DFT results

Formula  Space group  Case  Functional  Remark  Result
O5Sc2Zn2  R3m, rhombohedral  neutral point defect Zn_Sc (5-fold site), 36-atom simulation cell  r2SCAN  -  mean outward shift of the defect site's first shell of neighbours 0.002 Å; largest shift of a host atom 0.065 Å
Ga2Te5  Cmc21, orthorhombic  sheet, thickness of 2 layers  r²SCAN+D3(BJ)  doubtful  electron affinity 4.01 eV